Simulation summary

Fe<sub>3</sub>TiO<sub>8</sub> (Immm, No. 71) by r2SCAN => density ρ 4.74 g cm⁻³, E<sub>compound</sub> − E<sub>competing</sub> phases 38 meV atom⁻¹, crystal binding energy relative to isolated atoms 5.31 eV/atom
HgCd<sub>4</sub>S<sub>5</sub> (Cmc2<sub>1</sub>, No. 36) by r2SCAN => density ρ 5.27 g cm⁻³, E<sub>compound</sub> − E<sub>competing</sub> phases 8 meV atom⁻¹, crystal binding energy relative to isolated atoms 2.64 eV/atom; vs experimental value: HgCd4S5 (phase not stated): density 5.492 g/cm³ (orthorhombic, calculated from X-ray cell)
Sr<sub>2</sub>YO<sub>3</sub> (Immm, No. 71) by r2SCAN => density ρ 5.49 g cm⁻³, E<sub>compound</sub> − E<sub>competing</sub> phases 146 meV atom⁻¹, crystal binding energy relative to isolated atoms 5.67 eV/atom, density of states at the Fermi level 0.23 per eV per atom
ScTa5C5 (C2/m) by r2SCAN => density ρ 12.64 g cm⁻³, E<sub>compound</sub> − E<sub>competing</sub> phases 28 meV atom⁻¹, crystal binding energy relative to isolated atoms 8.19 eV/atom, density of states at the Fermi level 0.27 per eV per atom